compound, case, theory, remark, ¹⁷O Fermi contact term [MHz], principal ¹⁷O HFCC (smallest in magnitude) [MHz], oxygen-17 principal hyperfine parameter A of intermediate magnitude [MHz], largest-magnitude principal value of the ¹⁷O hyperfine tensor [MHz]
amorphous In-Ga-Zn-O (In:Ga:Zn = 2:1:1), "O atom (neighbours Ga at 1.81 Å (which has 3 O), In at 2.11 Å (5 O), In at 2.16 Å (7 O); 2.25 Å from the defect) at an O vacancy holding one H (charge 0; as H on metal; the missing O was bonded to 3 In and 1 Ga; nearest metals In at 1.8 Å, In at 2.4 Å, Ga at 2.5 Å, In at 3.5 Å and In at 3.6 Å)", LAK on r²SCAN geometries, not checked against measurements; a learned potential made the glass; this form is never the stable one in HSE06, -42.7, -26.7, -27.2, -74.2